Computed values

Q: What does r2SCAN+rVV10 give for glassy silicon zirconium oxynitride (Si$_{0.76}$Zr$_{0.24}$O$_{1.333}$N$_{0.444}$) (remark: a learned potential made the glass)?
A: The harmonic specific heat at 500 K is 0.786 J/(g K) and the harmonic specific heat at 600 K is 0.834 J/(g K).

Q: What does r2SCAN+rVV10 give for glassy SiCaO$_{x}$ (Si:Ca = 79:21) (remark: a learned potential made the glass)?
A: The harmonic specific heat at 100 K is 0.277 J/(g K), the harmonic specific heat at 150 K is 0.427 J/(g K), the harmonic specific heat at 200 K is 0.549 J/(g K), the harmonic specific heat at 250 K is 0.650 J/(g K), the harmonic specific heat at 300 K is 0.733 J/(g K) and the harmonic specific heat at 400 K is 0.857 J/(g K).

Q: What does r²SCAN give for melt-quenched amorphous Fe–Ni–Zr (60 at.% Fe, 21 at.% Ni and 19 at.% Zr) (remark: a learned potential made the glass)?
A: The harmonic specific heat at 500 K is 0.385 J/(g K) and the harmonic specific heat at 600 K is 0.388 J/(g K).

Q: What does r2SCAN+rVV10 give for glassy Sn$_{0.36}$Zr$_{0.26}$Mg$_{0.2}$Ga$_{0.18}$O$_{x}$ (remark: a learned potential made the glass)?
A: The harmonic specific heat at 500 K is 0.541 J/(g K) and the harmonic specific heat at 600 K is 0.560 J/(g K).

Q: What does r2SCAN+rVV10 give for glassy antimony-selenium (50 at.% Sb and 50 at.% Se) (remark: a learned potential made the glass)?
A: The harmonic specific heat at 100 K is 0.195 J/(g K), the harmonic specific heat at 150 K is 0.221 J/(g K), the harmonic specific heat at 200 K is 0.232 J/(g K), the harmonic specific heat at 250 K is 0.238 J/(g K), the harmonic specific heat at 300 K is 0.241 J/(g K) and the harmonic specific heat at 400 K is 0.244 J/(g K).

Q: What does r²SCAN give for melt-quenched amorphous Ni–Al–P (64 at.% Ni, 20 at.% Al and 16 at.% P) (remark: a learned potential made the glass)?
A: The harmonic specific heat at 500 K is 0.499 J/(g K) and the harmonic specific heat at 600 K is 0.505 J/(g K).

Q: What does r²SCAN give for amorphous Co84Y16 (remark: a learned potential made the glass)?
A: The harmonic specific heat at 100 K is 0.237 J/(g K), the harmonic specific heat at 150 K is 0.306 J/(g K), the harmonic specific heat at 200 K is 0.339 J/(g K), the harmonic specific heat at 250 K is 0.356 J/(g K), the harmonic specific heat at 300 K is 0.366 J/(g K) and the harmonic specific heat at 400 K is 0.377 J/(g K).

Task: estimate the r2SCAN+rVV10 result for amorphous Ti67Bi33 oxide (remark: a learned potential made the glass).
Answer: harmonic specific heat at 500 K 0.483 J/(g K) and harmonic specific heat at 600 K 0.499 J/(g K)

Q: What does r²SCAN give for melt-quenched amorphous Fe–W–B (71 at.% Fe, 15 at.% W and 14 at.% B) (remark: a learned potential made the glass)?
A: The harmonic specific heat at 500 K is 0.346 J/(g K) and the harmonic specific heat at 600 K is 0.351 J/(g K).

Q: What does r2SCAN+rVV10 give for glassy TiSiO$_{x}$ (Ti:Si = 61:39) (remark: a learned potential made the glass)?
A: The harmonic specific heat at 500 K is 0.867 J/(g K) and the harmonic specific heat at 600 K is 0.911 J/(g K).

Task: estimate the r2SCAN+rVV10 result for glassy Zr$_{0.48}$Al$_{0.32}$Hf$_{0.2}$O$_{x}$ (remark: a learned potential made the glass).
Answer: harmonic specific heat at 500 K 0.529 J/(g K) and harmonic specific heat at 600 K 0.550 J/(g K)

Task: estimate the r2SCAN+rVV10 result for glassy arsenic-tellurium (20 at.% As and 80 at.% Te) (remark: a learned potential made the glass).
Answer: harmonic specific heat at 500 K 0.211 J/(g K) and harmonic specific heat at 600 K 0.212 J/(g K)

Task: estimate the r²SCAN result for amorphous Fe56Co20Zr13B11 (remark: a learned potential made the glass).
Answer: harmonic specific heat at 100 K 0.229 J/(g K), harmonic specific heat at 150 K 0.311 J/(g K), harmonic specific heat at 200 K 0.356 J/(g K), harmonic specific heat at 250 K 0.382 J/(g K), harmonic specific heat at 300 K 0.398 J/(g K) and harmonic specific heat at 400 K 0.417 J/(g K)

Q: What does r²SCAN give for amorphous Ti50Cu29B21 (remark: a learned potential made the glass)?
A: The harmonic specific heat at 100 K is 0.256 J/(g K), the harmonic specific heat at 150 K is 0.356 J/(g K), the harmonic specific heat at 200 K is 0.416 J/(g K), the harmonic specific heat at 250 K is 0.455 J/(g K), the harmonic specific heat at 300 K is 0.480 J/(g K) and the harmonic specific heat at 400 K is 0.510 J/(g K).

Task: estimate the r2SCAN+rVV10 result for glassy lithium-tantalum-oxygen (20 at.% Li, 20 at.% Ta and 60 at.% O) (remark: a learned potential made the glass).
Answer: harmonic specific heat at 100 K 0.157 J/(g K), harmonic specific heat at 150 K 0.239 J/(g K), harmonic specific heat at 200 K 0.305 J/(g K), harmonic specific heat at 250 K 0.354 J/(g K), harmonic specific heat at 300 K 0.390 J/(g K) and harmonic specific heat at 400 K 0.438 J/(g K)

Q: What does r2SCAN+rVV10 give for amorphous C70Si24H6 at 2.014 g/cm³ (remark: a learned potential made the glass)?
A: The harmonic specific heat at 500 K is 1.14 J/(g K) and the harmonic specific heat at 600 K is 1.25 J/(g K).

Q: What does r2SCAN+rVV10 give for amorphous In28Zn28Ga26Al18 oxide (remark: a learned potential made the glass)?
A: The harmonic specific heat at 500 K is 0.550 J/(g K) and the harmonic specific heat at 600 K is 0.569 J/(g K).

Task: estimate the r²SCAN result for melt-quenched amorphous Zr–W (62 at.% Zr and 38 at.% W) (remark: a learned potential made the glass).
Answer: harmonic specific heat at 100 K 0.145 J/(g K), harmonic specific heat at 150 K 0.171 J/(g K), harmonic specific heat at 200 K 0.181 J/(g K), harmonic specific heat at 250 K 0.187 J/(g K), harmonic specific heat at 300 K 0.190 J/(g K) and harmonic specific heat at 400 K 0.193 J/(g K)

Q: What does r2SCAN+rVV10 give for amorphous Ge41As28Te31 (remark: a learned potential made the glass)?
A: The harmonic specific heat at 100 K is 0.200 J/(g K), the harmonic specific heat at 150 K is 0.235 J/(g K), the harmonic specific heat at 200 K is 0.251 J/(g K), the harmonic specific heat at 250 K is 0.260 J/(g K), the harmonic specific heat at 300 K is 0.264 J/(g K) and the harmonic specific heat at 400 K is 0.269 J/(g K).

Q: What does r2SCAN+rVV10 give for amorphous B41Si40Ti19 oxide (remark: a learned potential made the glass)?
A: The harmonic specific heat at 500 K is 1.00 J/(g K) and the harmonic specific heat at 600 K is 1.07 J/(g K).

Q: What does r2SCAN+rVV10 give for glassy SiKMgO$_{x}$ (Si:K:Mg = 77:14:9) (remark: a learned potential made the glass; the cells have voids)?
A: The harmonic specific heat at 100 K is 0.292 J/(g K), the harmonic specific heat at 150 K is 0.439 J/(g K), the harmonic specific heat at 200 K is 0.559 J/(g K), the harmonic specific heat at 250 K is 0.659 J/(g K), the harmonic specific heat at 300 K is 0.743 J/(g K) and the harmonic specific heat at 400 K is 0.869 J/(g K).

Task: estimate the r2SCAN+rVV10 result for glassy SiNH (atomic ratio Si:N:H = 83:7:10, ρ = 2.344 g/cm³) (remark: a learned potential made the glass).
Answer: harmonic specific heat at 500 K 0.889 J/(g K) and harmonic specific heat at 600 K 0.920 J/(g K)

Task: estimate the r2SCAN+rVV10 result for glassy gallium indium zinc oxide (In/(Ga+In+Zn) = 0.43, Zn/(Ga+In+Zn) = 0.07) (remark: a learned potential made the glass).
Answer: harmonic specific heat at 100 K 0.186 J/(g K), harmonic specific heat at 150 K 0.271 J/(g K), harmonic specific heat at 200 K 0.336 J/(g K), harmonic specific heat at 250 K 0.385 J/(g K), harmonic specific heat at 300 K 0.421 J/(g K) and harmonic specific heat at 400 K 0.466 J/(g K)

Task: estimate the r2SCAN+rVV10 result for glassy ZrSiTeO$_{x}$ (Zr:Si:Te = 32:17:51) (remark: a learned potential made the glass).
Answer: harmonic specific heat at 500 K 0.502 J/(g K) and harmonic specific heat at 600 K 0.520 J/(g K)

Q: What does r2SCAN+rVV10 give for glassy P–Se–S (11 at.% P, 62 at.% Se and 27 at.% S) (remark: a learned potential made the glass)?
A: The harmonic specific heat at 100 K is 0.257 J/(g K), the harmonic specific heat at 150 K is 0.311 J/(g K), the harmonic specific heat at 200 K is 0.343 J/(g K), the harmonic specific heat at 250 K is 0.362 J/(g K), the harmonic specific heat at 300 K is 0.374 J/(g K) and the harmonic specific heat at 400 K is 0.388 J/(g K).

Task: estimate the r²SCAN result for melt-quenched amorphous Fe–Co–Y (69 at.% Fe, 18 at.% Co and 13 at.% Y) (remark: a learned potential made the glass).
Answer: harmonic specific heat at 500 K 0.400 J/(g K) and harmonic specific heat at 600 K 0.403 J/(g K)